According to RPBE, Ba4As3(100) surface [I-43d] has an adsorption energy of atomic hydrogen at the GGA-RPBE level of 0.45 eV, a ΔE_ads(CH3) at the RPBE level of 1.34 eV and a RPBE ΔΔE_ads (H − CH3) of -0.90 eV.
According to r²SCAN, interstitial Cu in pyrochlore neodymium hafnium oxide (remark: 4f moments left out) has a change in the cell's net magnetic moment due to a single copper interstitial of 1 Bohr magnetons.
According to HSE, Er2TeO6 [P42/mnm] has a heat of formation of -2.6 eV atom⁻¹.
At the the study of a defect (r2SCAN+rVV10, against HSE06's band edges) level, Cu on Mg's site in Mg4Se3S [R3m] shows a ΔHf of the defect at EF = E_VBM + Eg/2 in its most favorable growth limit of 0.61 eV.
At the r²SCAN level, Hf2ScSb(010) surface [Cmcm] (remark: on (010), with the saddle 0.04 eV below the gas) shows an activation barrier Ea for dissociative adsorption of H2O(g) calculated with the r2SCAN functional of 0.00 eV.
According to r²SCAN, Ga2Co3Fe [P4/mmm] has a net spin moment of 0.9 μ_B/atom.
According to r2SCAN+rVV10, BeP2 [C2/c] has a me* of 0.47 m₀.
At the r²SCAN level, In2K3Te4(021) surface [Pnnm] shows an E_surf of 0.2 J m-2.
According to r2SCAN+U+rVV10, Sn3PdO8 [R-3m] has a layer exfoliation energy of 27.45 meV Å⁻².
At the r²SCAN level, GaFe3N [R-3m] shows a heat of formation of -0.1 eV atom⁻¹.
According to r²SCAN, AgCuPr2 [P4/mmm] has a shear elastic modulus of 22 GPa and a Young's modulus E of 58 GPa.
According to r2SCAN+rVV10, BaLaPd2Sb2 [P-3m1] has an elongation of the equilibrium morphology of 1, a flatness of the Wulff construction of 1.06, a weighted surface energy of the Wulff shape of 0.969 J m-2, a 5 nm particle formation energy of -0.954 eV atom⁻¹ and a particle sphericity from the Wulff construction of 0.96.
At the r2SCAN+rVV10 level, Pt3Sb2 [Ibam] shows a shear elastic modulus of 27 GPa and a Young's modulus E of 76 GPa.
At the HSE level, Ni3(BO3)2 (trinickel diborate) [Pnnm] shows a theoretical VBM–CBM gap of 4.9 eV.
At the r²SCAN level, SnInPd4Mn2(11-20) surface [R-3m] shows an electron work function of 4.4 eV.
According to GGA-PBEsol, the (331) surface of Ni2TiIn [Fm-3m] (no spin) has an E_surf of 1.9 J m-2.